Calculated properties

When AlF5Ge (Immm) is calculated with r2SCAN + SOC, the valence-band spin splitting is 0.00 meV, the spin-splitting parameter α of the valence band is 0.00 eV Å, the conduction band spin-splitting energy is 0.00 meV and the conduction-band spin-splitting coefficient α is 0.00 eV Å.
We ran r2SCAN + SOC on O13Te5Y2 (P-1) and found that its valence-band spin splitting is 0.00 meV, its spin-splitting parameter α of the valence band is 0.00 eV Å, its conduction band spin-splitting energy is 0.00 meV and its conduction-band spin-splitting coefficient α is 0.00 eV Å.
We ran r2SCAN + SOC on ordered Mg0.5Hg0.5S (Pna2_1) and found that its valence-band spin splitting is 0.00 meV, its spin-splitting parameter α of the valence band is 0.07 eV Å and its conduction band spin-splitting energy is 0.00 meV.
We ran r2SCAN + SOC on Ca2HgS6U (R3) and found that its valence-band spin splitting is 4 meV and its conduction band spin-splitting energy is 66 meV.
We ran r2SCAN + SOC on AlCl6LiYb (P-31c) and found that its valence-band spin splitting is 0.00 meV, its spin-splitting parameter α of the valence band is 0.00 eV Å, its conduction band spin-splitting energy is 0.00 meV and its conduction-band spin-splitting coefficient α is 0.00 eV Å.
When Co4LiSb4V3 (I-42m) is calculated with r2SCAN + SOC, the valence-band spin splitting is 5 meV, the spin-splitting parameter α of the valence band is 0.09 eV Å and the conduction band spin-splitting energy is 0.00 meV.
We ran r2SCAN + SOC on F7HITl (P-1) and found that its valence-band spin splitting is 0.00 meV, its spin-splitting parameter α of the valence band is 0.00 eV Å, its conduction band spin-splitting energy is 0.00 meV and its conduction-band spin-splitting coefficient α is 0.00 eV Å.
We ran r2SCAN + SOC on AgKSe (P4/nmm) and found that its valence-band spin splitting is 0.00 meV, its spin-splitting parameter α of the valence band is 0.00 eV Å, its conduction band spin-splitting energy is 0.00 meV and its conduction-band spin-splitting coefficient α is 0.00 eV Å.